Simulation summary

crystal & symmetry & case & functional & absolute RPA energy difference from the ZrBeSi-type form [meV per atom] \\
\hline
LaPtSb & F-43m & type: ZrBeSi & derived from the RPA on a second structure type (on r2SCAN's orbitals) & 35 \\
ZrAuTl & F-43m & type: ZrBeSi & derived from the RPA on a second structure type (on r2SCAN's orbitals) & 12 \\
half-Heusler ZrNiGe & - & type: ZrBeSi & derived from the RPA on a second structure type (on r2SCAN's orbitals) & 113 \\